DFT results

Ti2NbCo4Al5 [Pm], -0.75% biaxial strain in the (100) plane by MACE-MPA-0 (machine-learned potential) -> volume 14 Å³/atom
CaPbTe2 [P4/mmm, #123], (001) in-plane biaxial strain of +2.4%, no out-of-plane cell relaxation by DFT (PBE) (remark: without LO-TO splitting) -> ω_max(Γ) 142 1/cm
theta-alumina, +1% strain along [010], no Poisson relaxation by DFT (PBE) -> strain energy 1.144 meV/atom, longitudinal stress in uniaxial tension (+) or compression (−) 3.758 GPa
MoSe2 (molybdenum diselenide), nanosheet, uniaxial strain of +2% in the sheet plane, transverse to the shortest primitive vector, no Poisson relaxation by DFT (PBE) -> strain energy 4.123 meV/atom, uniaxial stress (tension positive) 2.012 N/m
ordered In0.25Ga0.75Te [P3m1, #156], +1% uniaxial strain parallel to [1-100] by PBE+D3(BJ) -> lattice parameter along the a axis 4.167 angstrom, c-axis length 16.75 angstrom, volumetric mass density 5.536 g/cc, mean NN distance 2.630 angstrom, shortest In–X distance (X in the first shell) 2.615 angstrom, longest center-to-vertex distance in the In coordination polyhedron 2.824 angstrom
TiMoCo4 [F-43m, #216] by EAM (force field) (remark: without LO-TO splitting) -> ω_max(Γ) 416 1/cm
tetragonal PbTiO3 [P4mm] by HSE06 hybrid DFT -> calculated smallest valence-to-conduction band gap at the same k-point 4.081 eV
Ta3WO8 [P2/m] by DFT-LDA -> E_form -2.9 eV atom⁻¹